Calculated properties

crystal & space group & theory & formation energy [eV/atom] \\
\hline
tetragonal BiU2N2 & I4/mmm & PBE & -1.1 \\